Calculated properties

| formula | space group | case | method | result |
|---|---|---|---|---|
| wurtzite AlN | P63mc | Ge on N's site, charge 0, spin 1/2, about C1 symmetry, nucleus: Al with 3 N at 1.85 to 1.89 Å and 1 Ge at 2.27 Å, 2.27 Å from the atom with the most spin | HSE06 | quadrupole coupling eQVzz/h of ²⁷Al 5.38 MHz; field-gradient asymmetry η 0.79; net spin on the atom (in its Voronoi cell) 0.096 electrons; net s spin on the atom (in its PAW sphere) 0.009 electrons; net p spin on the atom (in its PAW sphere) 0.031 electrons; net d spin on the atom (in its PAW sphere) 0.011 electrons |
| alpha-alumina | - | Al vacancy next to N incorporated on the O sublattice, charge -1, spin 1/2, about C1 symmetry, nucleus: Al with 5 O at 1.82 to 2.02 Å and 1 N at 2.00 Å, 2.0 Å from the atom with the most spin | PBEsol on HSE06 geometries | quadrupole coupling eQVzz/h of ²⁷Al 3.28 MHz; net spin on the atom (in its Voronoi cell) 0.002 electrons |